Task: estimate the r2SCAN+rVV10 result for tetragonal Sr2InO3Cl in P4/nmm, #129.
Answer: energy of formation -2.64 eV/atom

Task: estimate the r2SCAN result for Ba2Sc3Sn2O2 in I4/mmm.
Answer: energy of formation -1.70 eV/atom

Q: What does PBEsol give for rock salt TiC in Fm-3m, #225?
A: The energy of formation is -0.91 eV/atom.
As measured, TiC (Fm-3m) has a formation enthalpy of -184.1 kJ/mol (298.15 K, oxygen bomb calorimetry).

Task: estimate the r2SCAN result for tetragonal TaMnGa4Al2 in P-4m2, #115.
Answer: energy of formation -0.19 eV/atom

Q: What does HSEsol give for Ba5Sr2O5(O2)2 in I4/mmm?
A: The energy of formation is -2.43 eV/atom.

Q: What does r2SCAN give for triclinic Gd2LuYSi2O10 in P-1, #2?
A: The energy of formation is -3.60 eV/atom.

Task: estimate the r2SCAN result for trigonal LuNi4 in P3_112, #151.
Answer: energy of formation -0.34 eV/atom

Q: What does r2SCAN+rVV10 give for monoclinic CaAg8Cd2MnGe4Te8Se8 in C2, #5?
A: The energy of formation is -0.32 eV/atom.